formula  system  functional  remark  Cu monovacancy formation energy [eV]  formation energy of the Cu self-interstitial atom (SIA) [eV]
Cu self-diffusion along the coincidence interface of Cu(111) with Ti-terminated TiN(111)  matched at 4:3 surface cells, rotated by 30°, TiN strained by -2.4% and -2.4%  r2SCAN meta-GGA  this method missed its lab check; an idealized interface  1.04  1.69